With DFT (r2SCAN), we obtain for interstitial N in diamond cubic Si (space group Fd-3m) (charge -1) (remark: such values missed their lab check; one k-point can split like atoms by about 0.3 eV; the frozen core may make Si's shifts 10 to 20% too large) a Si 2p core-electron binding energy shift ΔCEBE referenced to defect-free bulk (initial-state model, mean of 2 atoms at a distance of 1.6 Å from the defect centre) of -0.88 eV, a Si 2p core-electron binding energy shift ΔCEBE referenced to defect-free bulk (initial-state model, mean of 2 atoms at a distance of 2.8 Å from the defect centre) of -0.60 eV, a Si 2p XPS binding energy shift from the pristine host (initial-state approximation, one atom 3.1 Å away from the defect center) of -0.58 eV, a Si 2p XPS binding energy shift from the pristine host (initial-state approximation, one atom 3.2 Å away from the defect center) of -0.57 eV, a Si 2p binding energy shift from the defect-free crystal in the initial-state approximation, for one atom 3.4 Å from the defect centre (lower value of 2 site types at this distance) of -0.50 eV and an initial-state Si 2p core-level binding energy shift relative to the pristine crystal, averaged over 2 atoms at 3.4 Å from the defect center (higher value of 2 inequivalent site types at that distance) of -0.26 eV.